DFT results

A B substitutional on Si adjacent to a C substitutional on Si in quartz (silica) (P3_221) (charge 0, C1 symmetry, local vibrational mode: the 3rd highest of 6) was studied in DFT (r2SCAN) (remark: its lab check passed, but had no case like this), where its vibrational frequency in the harmonic approximation equals 1341 cm^-1 and its harmonic LVM frequency for ¹⁰B instead of ¹¹B at the defect B site equals 1376 cm^-1.

A substitutional Ge dopant adjacent to interstitial C in diamond cubic silicon (charge -1, Cs symmetry, local vibrational mode: the 2nd highest of 2) was studied in PBEsol at r2SCAN's lattice, where its ω_harm (64-site cell, 1 k-point) equals 823 cm^-1.

Within r2SCAN+rVV10, the band of the bend of OH bonded to Hf (one mode per cell) at the reacting site before the step OH* + aniline → NHPh* + H2O on hydroxylated monoclinic HfO2(-111) with terminal and bridging OH densities of 2.3 and 2.3 nm⁻² respectively (lateral cell size 1.3 nm²) (remark: such values missed their lab check in r2SCAN+rVV10) is found to have a vibrational frequency in the harmonic approximation of 689 cm^-1.

Within r2SCAN+rVV10, the band of the bend of OH bonded to Ge (the lower in wavenumber of 2 such; one mode per cell) at the reacting site after the step O-H* + SiMe3(NMe2) → O-SiMe3* + HNMe2 on (OH + H)/Ge(100)-(2×1) with one pair on every dimer and all pairs oriented alike along the row (lateral cell size 1.3 nm²) (remark: the product may have lower forms) is found to have a vibrational frequency in the harmonic approximation of 916 cm^-1 and a harmonic wavenumber after deuteration (H → D) of 681 cm^-1.

Within RPBE at r2SCAN's lattice, a Sr substitutional on Hf adjacent to interstitial H in monoclinic HZO (Pc) (polar orthorhombic phase, Hf and Zr in alternate (001) planes, charge -1, C1 symmetry, local vibrational mode: the 2nd highest of 2, a bend or wag of H across its bond to O) is found to have a vibrational frequency in the harmonic approximation of 927 cm^-1.

Within HSE06 at r2SCAN's lattice, a Ga substitutional on Si adjacent to interstitial H in 4H-silicon carbide (P6_3mc) (4H polytype, charge 0, C1 symmetry, local vibrational mode: the 2nd highest of 3, a bend or wag of H across its bond to C) is found to have a vibrational frequency in the harmonic approximation of 1332 cm^-1.

Within DFT (r2SCAN), interstitial H adjacent to interstitial H in zinc-blende boron arsenide (charge 0, C3v symmetry, local vibrational mode: the 5th highest of 6, a bend or wag of H across its bonds to As and B, 2-fold degenerate, in a phonon gap) (remark: its lab check passed, but had no case like this; the cell may be too small) is found to have a vibrational frequency in the harmonic approximation of 568 cm^-1 and a harmonic LVM frequency ω after D substitution of both H atoms in the defect of 439 cm^-1.

Within ωB97X-D3(BJ), gaseous Al(OH2)⁺ (singlet, cation of: aquaaluminium) is found to have a harmonic vibrational frequency of mode 1 of 6 (ascending order) of 322 cm^-1, a harmonic vibrational frequency of mode 2 of 6 (ascending order) of 360 cm^-1, a harmonic vibrational frequency of mode 3 of 6 (ascending order) of 498 cm^-1, a harmonic vibrational frequency of mode 4 of 6 (ascending order) of 1643 cm^-1, a harmonic vibrational frequency of mode 5 of 6 (ascending order) of 3730 cm^-1 and a harmonic vibrational frequency of mode 6 of 6 (ascending order) of 3815 cm^-1.

Within RPBE at r2SCAN's lattice, a B substitutional on Si adjacent to interstitial H in orthorhombic disilicon dinitride oxide (Cmc2_1) (charge 0, C1 symmetry, local vibrational mode: the highest of 2, mainly a stretch of O-H) is found to have a vibrational frequency in the harmonic approximation of 3724 cm^-1.

Within DFT (r2SCAN), interstitial C in wurtzite aluminum nitride (charge -2, Cs symmetry, local vibrational mode: the highest of 2) is found to have a vibrational frequency in the harmonic approximation of 1160 cm^-1, a harmonic wavenumber ν̃ with the defect's carbon-12 atom replaced by carbon-13 of 1134 cm^-1 and a harmonic wavenumber after ¹⁴N → ¹⁵N isotope substitution at an N site 1.53 Å from the defect C atom of 1148 cm^-1.

C on O's site next to interstitial H in beta-Ga2O3 (C2/m) (charge +1, at a 3-fold site of O, C1 symmetry, local vibrational mode: the 2nd highest of 4, a bend or wag of H across its bond to O) was studied in RPBE at r2SCAN's lattice, where its ω_harm (80-site cell, 1 k-point) equals 1340 cm^-1.

Within ωB97X-D3(BJ), gaseous BiI3⁺ (doublet, rearranged, cation of: bismuth triiodide) is found to have a harmonic vibrational frequency of mode 1 of 6 (ascending order) of 50 cm^-1, a harmonic vibrational frequency of mode 2 of 6 (ascending order) of 58 cm^-1, a harmonic vibrational frequency of mode 3 of 6 (ascending order) of 113 cm^-1, a harmonic vibrational frequency of mode 4 of 6 (ascending order) of 152 cm^-1, a harmonic vibrational frequency of mode 5 of 6 (ascending order) of 200 cm^-1 and a harmonic vibrational frequency of mode 6 of 6 (ascending order) of 214 cm^-1.

Within ωB97X-D3(BJ), gaseous YBr3⁻ (doublet, anion of: yttrium tribromide) is found to have a harmonic vibrational frequency of mode 1 of 6 (ascending order) of 32 cm^-1, a harmonic vibrational frequency of mode 2 of 6 (ascending order) of 44 cm^-1, a harmonic vibrational frequency of mode 3 of 6 (ascending order) of 47 cm^-1, a harmonic vibrational frequency of mode 4 of 6 (ascending order) of 185 cm^-1, a harmonic vibrational frequency of mode 5 of 6 (ascending order) of 252 cm^-1 and a harmonic vibrational frequency of mode 6 of 6 (ascending order) of 253 cm^-1.

Within ωB97X-D3(BJ), gaseous YOF⁺ (doublet, cation of: fluorooxoyttrium) is found to have a harmonic vibrational frequency of mode 1 of 3 (ascending order) of 133 cm^-1, a harmonic vibrational frequency of mode 2 of 3 (ascending order) of 643 cm^-1 and a harmonic vibrational frequency of mode 3 of 3 (ascending order) of 682 cm^-1.

Within DFT-PBEsol, the band of the Mo-N stretch of N bonded to Mo and Si (mixed with the twist of NH2 bonded to two Si; one mode per cell) at the reacting site before the step N-MoCl4* + NH3 → N-MoCl3(NH2)* + HCl (earlier: MoCl5 binds at N-H and loses Cl as HCl; one surface proton had also moved) on β-Si3N4(0001) with 6.0 NH2 and 6.0 NH per nm² (1.5 nm² cell) (remark: such values missed their lab check in r2SCAN+rVV10) is found to have a vibrational frequency in the harmonic approximation of 1055 cm^-1.

A B substitutional on Ge adjacent to interstitial H in zinc-blende SiGe (an ordered alloy, charge 0, C3v symmetry, local vibrational mode: the highest of 6, an asymmetric B-H-Si stretch) was studied in HSE06 at r2SCAN's lattice (remark: rough, as the stretch pulls hard on its neighbours), where its ω_harm (64-site cell, 1 k-point) equals 1943 cm^-1.

Within r2SCAN+rVV10, the band of the bend of OH bonded to two Ta (the higher in wavenumber of 2 such; one mode per cell) on amorphous Ta2O5 with 4.7 OH per nm² (1.3 nm² cell) (remark: such values missed their lab check in r2SCAN+rVV10; one small patch, and a learned potential made the glass) is found to have a vibrational frequency in the harmonic approximation of 963 cm^-1 and a harmonic wavenumber after deuteration (H → D) of 728 cm^-1.

Within HSE06 at r2SCAN's lattice, a Ga substitutional on In adjacent to interstitial O in bixbyite indium(III) oxide (charge +2, C1 symmetry, local vibrational mode: the highest of 2) (remark: its lab check passed, but had no case like this) is found to have a vibrational frequency in the harmonic approximation of 1012 cm^-1.

The band of the O-H stretch of hydrogen-bonded OH bonded to two Al (one mode per cell) at the reacting site before the step O-H* + SiMe3Cl → O-SiMe3* + HCl on hydroxylated α-Al2O3(0001), with 15.3 bridging OH per nm² (1.4 nm² cell) was studied in DFT-PBEsol (remark: such values missed their lab check in r2SCAN+rVV10), where its vibrational frequency in the harmonic approximation equals 3403 cm^-1.

A vacancy of Zn next to interstitial H in InGaZnO4 (P2/m) (Ga and Zn ordered in rows, charge -1, Cs symmetry, local vibrational mode: the highest of 3, mainly a stretch of O-H) was studied in PBEsol at r2SCAN's lattice, where its vibrational frequency in the harmonic approximation equals 3368 cm^-1.

An O substitutional on P adjacent to a Zn substitutional on Ga in zinc-blende gallium phosphide (F-43m) (charge 0, C3v symmetry, local vibrational mode: the highest of 2, 2-fold degenerate) was studied in DFT (r2SCAN) (remark: may lie within the host's longitudinal optical band), where its vibrational frequency in the harmonic approximation equals 419 cm^-1, its ω_harm (64-site cell, 1 k-point) equals 419 cm^-1 and its harmonic vibrational frequency with ¹⁸O substituted for ¹⁶O at the defect O atom equals 403 cm^-1.